First-principles data

crystal	symmetry	method	energy relative to the composition-weighted average of KHSe and KHS in their Cc forms [meV/atom]
K4H4SeS3	P1	DFT-PBEsol	0.274